Hf$_2$Si [I4/mcm], Hf-site Nb (Nb$_{Hf}$), on 1 of 16 sublattice sites / hybrid DFT (HSE06) / substitutional energy 0.1 eV
Y2Ir3Ga [R-3m], Al substituting for Ga, 1 in 4 / PET-OMAD-S (machine-learned potential) / substitutional energy -0.3 eV
CsCl-type AlRu, Al-site Au (Au$_{Al}$), on 1 of 16 sublattice sites / DFT-LDA / substitutional energy 2.6 eV
ordered Sn$_{0.6}$Ge$_{0.4}$ [F222], Sn-site Si (Si$_{Sn}$) (site 2 of 3), on 1 of 18 sublattice sites / DFT (PBEsol) / substitutional energy 0.2 eV
CaCu$_2$O$_3$ [Pmmn], O-site N (N$_{O}$) (4-fold site), on 1 of 24 sublattice sites / DFT (PBEsol) / substitutional energy 3.8 eV
CuGeInO$_4$ [Cc], Ge-site Cr (Cr$_{Ge}$), on 1 of 4 sublattice sites / DFT (PBEsol) / substitutional energy -0.2 eV
δ-Cr, substitutional Zr (Zr$_{Cr}$) (12-fold site), on 1 of 32 sublattice sites / DFT (r2SCAN) / substitutional energy 2.5 eV
La2TiIr4Ge3 [C222], Cu substituting for Ir (site 1 of 3), 1 in 12 / DFT (PBEsol) / substitutional energy 1.1 eV
BiCuO$_2$ [Immm], O-site S (S$_{O}$), on 1 of 16 sublattice sites / r²SCAN+rVV10 / substitutional energy 2.2 eV
CaRh2P2 [I4/mmm], Au substituting for Rh, 1 in 10 / DFT (r2SCAN) / substitutional energy 2.0 eV
Hf$_2$N$_4$TiZr [P4/mmm], N-site O (O$_{N}$) (next to 4 Hf and 2 Zr), on 1 of 16 sublattice sites / DFT (r2SCAN) / substitutional energy -1.0 eV
L12 CoPt$_3$, Pt-site Ni (Ni$_{Pt}$), on 1 of 24 sublattice sites / PET-OMat-S (machine-learned potential) / substitutional energy 0.0 eV
trirutile NiO$_6$Ta$_2$, Ni-site Mo (Mo$_{Ni}$), on 1 of 4 sublattice sites / r²SCAN+rVV10 / substitutional energy 0.3 eV
Al$_5$Ga [P-6m2], Ga-site Sn (Sn$_{Ga}$), on 1 of 4 sublattice sites / hybrid DFT (HSE06) (remark: doubtful: it includes the strain energy of another functional's geometry) / substitutional energy 0.7 eV
PSe$_2$Sr$_4$ [P2$_1$/m], P-site Sb (Sb$_{P}$), on 1 of 4 sublattice sites / SOGGA (remark: doubtful: it includes the strain energy of another functional's geometry) / substitutional energy -0.1 eV
B$_2$Co$_3$Zr [R-3m], Zr-site Nb (Nb$_{Zr}$) (site 1 of 2), on 1 of 6 sublattice sites / DFT (PBEsol) / substitutional energy 0.5 eV
F$_4$SrZn [C2/c], Sr-site Lu (Lu$_{Sr}$), on 1 of 4 sublattice sites / PBEsol+D3 (remark: doubtful: it includes the strain energy of another functional's geometry) / substitutional energy 1.0 eV
Ca$_2$CuP$_2$Pd [P-6m2], Ca-site Mg (Mg$_{Ca}$), on 1 of 18 sublattice sites / PET-OMat-S (machine-learned potential) / substitutional energy 1.3 eV
Ag$_4$O$_4$STe [P2$_1$3], S-site P (P$_{S}$), on 1 of 4 sublattice sites / DFT-LDA (remark: doubtful: it includes the strain energy of another functional's geometry) / substitutional energy -2.0 eV
CuMoTi [P4/nmm], Ti-site Zr (Zr$_{Ti}$), on 1 of 8 sublattice sites / MACE-MPA-0 (machine-learned potential) / substitutional energy 0.2 eV
Cd$_4$Mg$_3$Se$_2$Te$_5$ [P1], Cd-site Hg (Hg$_{Cd}$) (site 1 of 4), on 1 of 8 sublattice sites / DFT (r2SCAN) / substitutional energy 0.8 eV
NiV$_3$ [Pm-3n], Ni-site Cd (Cd$_{Ni}$), on 1 of 8 sublattice sites / DFT (PBEsol) / substitutional energy 2.2 eV
ordered ZnSe$_{0.5}$Te$_{0.5}$ [P3m1], Zn-site Sb (Sb$_{Zn}$) (next to 1 Se and 3 Te), on 1 of 18 sublattice sites / PET-OMAD-S (machine-learned potential) / substitutional energy 2.3 eV
BiB2O4F [P32], Zn substituting for B (next to 1 F and 3 O), 1 in 6 / TM (remark: doubtful: it includes the strain energy of another functional's geometry) / substitutional energy 5.0 eV